DFT results

We ran harmonic transition-state theory on r²SCAN+rVV10//rev-vdW-DF2 on the reaction HCOOH* → CHOH* + O* on Rh(111) precovered with 3.0 CH2CHCH2 per nm² (1.01 nm² cell) (remark: the same calculation in rev-vdW-DF2 missed its lab check on clean surfaces' barriers; the slab's lower magnetic state isn't used) and found that its base-10 logarithm of the forward reaction rate constant in s⁻¹ at 200 °C is 3.7, its base-10 logarithm of the forward reaction rate constant in s⁻¹ at 300 °C is 5.2, its base-10 logarithm of the forward reaction rate constant in s⁻¹ at 400 °C is 6.3, its 300 °C reverse rate constant per site at unit coverages, log10(k/s⁻¹) is 5.6 and its common logarithm of the reaction probability per surface collision from the gas phase at 300 °C, layer blocking not included is -5.3. We ran harmonic transition-state theory on RPBE//rev-vdW-DF2 on the reaction H2O* + O* → 2 OH* on Ru(0001) precovered with 11.8 O per nm² (1.02 nm² cell) (remark: the layer rearranges into a higher form than its reference, and a lower one may exist) and found that its log10 of the forward rate coefficient in s⁻¹ per surface site at 200 °C, for unit coverages of the reactants is 0.7, its log10 of the forward rate coefficient in s⁻¹ per surface site at 300 °C, for unit coverages of the reactants is 2.8 and its log10 of the forward rate coefficient in s⁻¹ per surface site at 400 °C, for unit coverages of the reactants is 4.2. When the reaction Al(CH3)3I* → Al(CH3)2I* + CH3* on Al-terminated Al3Ta(110) is calculated with harmonic transition-state theory on optB88-vdW//rev-vdW-DF2 (remark: the same calculation in rev-vdW-DF2 missed its lab check on barriers; only an estimate, as no saddle converged), the base-10 logarithm of the forward reaction rate constant in s⁻¹ at 200 °C is 7.8, the base-10 logarithm of the forward reaction rate constant in s⁻¹ at 300 °C is 8.7, the base-10 logarithm of the forward reaction rate constant in s⁻¹ at 400 °C is 9.3 and the 300 °C reverse rate constant per site at unit coverages, log10(k/s⁻¹) is 4.9. When the elementary step CH3N(C)CHCHN(CH2)CH2* → CH2N(CH2)CHCH* + CH3NC* on Ni-terminated δ-phase Ni2Si(100) (b < a < c setting) is calculated with harmonic transition-state theory on rev-vdW-DF2 (remark: this method missed its lab check on barriers), the base-10 logarithm of the forward reaction rate constant in s⁻¹ at 200 °C is 0.2, the base-10 logarithm of the forward reaction rate constant in s⁻¹ at 300 °C is 2.5, the base-10 logarithm of the forward reaction rate constant in s⁻¹ at 400 °C is 4.2 and the 300 °C reverse rate constant per site at unit coverages, log10(k/s⁻¹) is -1.2. When the reaction P2* → 2 P* on Si-terminated NbSi2(10-12) is calculated with harmonic transition-state theory on RPBE//rev-vdW-DF2 (remark: the surface itself rearranges), the base-10 logarithm of the forward reaction rate constant in s⁻¹ at 200 °C is 5.5, the base-10 logarithm of the forward reaction rate constant in s⁻¹ at 300 °C is 6.8 and the base-10 logarithm of the forward reaction rate constant in s⁻¹ at 400 °C is 7.8. We ran harmonic transition-state theory on r²SCAN+rVV10//rev-vdW-DF2 on the reaction CHCHCHC* + O* → CCHCHC* + OH* on Ir(111) (remark: the same calculation in rev-vdW-DF2 missed its lab check on barriers) and found that its log10 of the forward rate coefficient in s⁻¹ per surface site at 200 °C, for unit coverages of the reactants is -1.1, its log10 of the forward rate coefficient in s⁻¹ per surface site at 300 °C, for unit coverages of the reactants is 1.5, its log10 of the forward rate coefficient in s⁻¹ per surface site at 400 °C, for unit coverages of the reactants is 3.3 and its 300 °C reverse rate constant per site at unit coverages, log10(k/s⁻¹) is 0.5. When SiCl2F2(ads) → SiCl2F(ads) + F(ads) on Si-terminated RhSi(011) (MnP type, axes b < a < c) is calculated with harmonic transition-state theory on optB88-vdW//rev-vdW-DF2 (remark: the same calculation in rev-vdW-DF2 missed its lab check on barriers; further bonds break past the saddle), the base-10 logarithm of the forward reaction rate constant in s⁻¹ at 200 °C is 3.4, the base-10 logarithm of the forward reaction rate constant in s⁻¹ at 300 °C is 4.9, the base-10 logarithm of the forward reaction rate constant in s⁻¹ at 400 °C is 6.0, the 300 °C reverse rate constant per site at unit coverages, log10(k/s⁻¹) is -4.0 and the base-10 logarithm of the reactive sticking coefficient at 300 °C is -7.3. When the reaction CHC(CF2)O* → CHC(CF)O* + F* on Cu(111) is calculated with harmonic transition-state theory on RPBE//rev-vdW-DF2, the base-10 logarithm of the forward reaction rate constant in s⁻¹ at 200 °C is 6.6, the base-10 logarithm of the forward reaction rate constant in s⁻¹ at 300 °C is 7.8, the base-10 logarithm of the forward reaction rate constant in s⁻¹ at 400 °C is 8.6 and the 300 °C reverse rate constant per site at unit coverages, log10(k/s⁻¹) is 8.0. We ran harmonic transition-state theory on RPBE//rev-vdW-DF2 on CH2C* → CHC* + H* on the Al-terminated θ-CuAl2(001) surface and found that its base-10 logarithm of the forward reaction rate constant in s⁻¹ at 200 °C is -1.1, its base-10 logarithm of the forward reaction rate constant in s⁻¹ at 300 °C is 1.5 and its base-10 logarithm of the forward reaction rate constant in s⁻¹ at 400 °C is 3.2. We ran harmonic transition-state theory on r²SCAN+rVV10//rev-vdW-DF2 on the reaction SiCl2F* → SiCl2* + F* on Si-terminated CoSi2(111) (remark: the same calculation in rev-vdW-DF2 missed its lab check on barriers) and found that its base-10 logarithm of the forward reaction rate constant in s⁻¹ at 200 °C is 6.6, its base-10 logarithm of the forward reaction rate constant in s⁻¹ at 300 °C is 7.6, its base-10 logarithm of the forward reaction rate constant in s⁻¹ at 400 °C is 8.4 and its 300 °C reverse rate constant per site at unit coverages, log10(k/s⁻¹) is 9.7. When the reaction WOF3* → WF3* + O* on Si-terminated tetragonal WSi2(112) is calculated with harmonic transition-state theory on RPBE//rev-vdW-DF2 (remark: a much lower path may exist), the base-10 logarithm of the forward reaction rate constant in s⁻¹ at 200 °C is -2.8, the base-10 logarithm of the forward reaction rate constant in s⁻¹ at 300 °C is -0.1 and the base-10 logarithm of the forward reaction rate constant in s⁻¹ at 400 °C is 1.8. We ran harmonic transition-state theory on RPBE//rev-vdW-DF2 on the elementary step MoO2I* → MoOI* + O* on O-covered Mo(110) with 6.2 preadsorbed O atoms per nm² (supercell area of 1.12 nm²) (remark: the layer rearranges into a higher form than its reference, and a lower one may exist) and found that its base-10 logarithm of the forward reaction rate constant in s⁻¹ at 200 °C is 9.1, its base-10 logarithm of the forward reaction rate constant in s⁻¹ at 300 °C is 9.7, its base-10 logarithm of the forward reaction rate constant in s⁻¹ at 400 °C is 10.2 and its 300 °C reverse rate constant per site at unit coverages, log10(k/s⁻¹) is 5.7. When cleavage of bromine from surface-bound AlH(CH3)Br, with AlH(CH3) and Br both staying adsorbed, on Al3Ti(110) terminated by aluminum is calculated with harmonic transition-state theory on RPBE//rev-vdW-DF2, the base-10 logarithm of the forward reaction rate constant in s⁻¹ at 200 °C is 11.4, the base-10 logarithm of the forward reaction rate constant in s⁻¹ at 300 °C is 11.6, the base-10 logarithm of the forward reaction rate constant in s⁻¹ at 400 °C is 11.8, the 300 °C reverse rate constant per site at unit coverages, log10(k/s⁻¹) is 12.0 and the base-10 logarithm of the reactive sticking coefficient at 300 °C is 0.0. When the reaction MoH(Cp)* → MoH* + (Cp)* on Si-terminated hexagonal MoSi2(10-11) is calculated with harmonic transition-state theory on optB88-vdW//rev-vdW-DF2 (remark: the same calculation in rev-vdW-DF2 missed its lab check on barriers; the saddle has no imaginary mode on a rigid slab), the base-10 logarithm of the forward reaction rate constant in s⁻¹ at 200 °C is -13.3, the base-10 logarithm of the forward reaction rate constant in s⁻¹ at 300 °C is -8.6, the base-10 logarithm of the forward reaction rate constant in s⁻¹ at 400 °C is -5.4 and the 300 °C reverse rate constant per site at unit coverages, log10(k/s⁻¹) is 10.4. When the reaction SiCl4* → SiCl3* + Cl* on Si-terminated PtSi(011) (axes b < a < c) precovered with 15.8 Si per nm² (1.58 nm² cell) is calculated with harmonic transition-state theory on r²SCAN+rVV10//rev-vdW-DF2 (remark: the same calculation in rev-vdW-DF2 missed its lab check on clean surfaces' barriers; the search may have missed a lower arrangement of the layer; may be too fast, as any rise to the separated fragments isn't counted), the base-10 logarithm of the forward reaction rate constant in s⁻¹ at 200 °C is 4.6, the base-10 logarithm of the forward reaction rate constant in s⁻¹ at 300 °C is 5.9, the base-10 logarithm of the forward reaction rate constant in s⁻¹ at 400 °C is 6.8 and the base-10 logarithm of the reactive sticking coefficient at 300 °C is -6.3. We ran harmonic transition-state theory on rev-vdW-DF2 on the surface reaction CHCN_ads → CH_ads + CN_ads over Co(0001) (remark: this method missed its lab check on barriers) and found that its base-10 logarithm of the forward reaction rate constant in s⁻¹ at 200 °C is 6.1, its base-10 logarithm of the forward reaction rate constant in s⁻¹ at 300 °C is 7.2, its base-10 logarithm of the forward reaction rate constant in s⁻¹ at 400 °C is 8.0 and its 300 °C reverse rate constant per site at unit coverages, log10(k/s⁻¹) is 4.1.